Calculated properties

In6NPAs4 (C2, monoclinic), P_As (q = 0) (site 2 of 4), 36-atom cell, μ_i = μ_i(pure element) | BEEF-vdW (remark: doubtful: it includes the strain energy of another functional's geometry) | formation energy E_f: -0.09 eV
Sr2CdBiSb (Cmc21) | r²SCAN | electron effective mass: 0.08 m₀
InSnI3 (1 1 0) (C2/m, monoclinic), t_film = 8.6 Å | HSE06 | mean nearest-neighbour distance: 2.973 angstrom | vertical distance between the film's topmost and bottommost nuclei: 7.401 angstrom | min. internuclear distance: 2.891 angstrom
CsCuSe (Cmcm) | HISS+SOC | calculated smallest direct gap: 3.042 eV | hole effective mass (harmonic mean over directions): 0.865 m₀
Tl2SiSe3 (P-1, triclinic), I_Se (site 3 of 3), dopant: I, 16.7% | HSE06 | calculated largest energy gap near the Fermi level: 1.684 eV | calculated gap between the highest occupied and lowest unoccupied levels: 0.000 eV [experiment: undoped Tl2SiSe3 (phase not stated): band gap 2.1 eV]
VNi (Pnma, orthorhombic), Ta_V (10-fold site), sublattice concentration 1/16 | HSEsol | average DOS within approximately ±0.4 eV of the Fermi level: 0.559 states/eV per atom
ZrTiMoCu (F-43m, cubic), Ta_Ti, sublattice concentration 1/8 | vdW-DF2 | energy of substitution: 0.29 eV
Ti4MoIr5 (1 1 0) (P4/mmm, tetragonal), t_film = 8.1 Å | rev-vdW-DF2 | work function: 4.50 eV
Cd2Hg3Te5 (1 0 0) (Imm2, orthorhombic), t_film = 6.9 Å | BEEF-vdW | E_vac − E_CBM: 4.28 eV
TaV2W2Si10 (I4/mmm) | PET-MAD-S 1.6 (machine-learned potential) | C44: 209.0 GPa | Poisson's ratio (Hill): 0.158
CdHg2ZnS4 (1 0 0) (I-42m, tetragonal), t_film = 8.6 Å | HSE06 | calculated band-gap energy: 1.87 eV
Ge3Ga2Si31 (Fmm2, orthorhombic), well-separated dopants | SevenNet-l3i5 (machine-learned potential) | pair association energy (negative favors association): 0.067 eV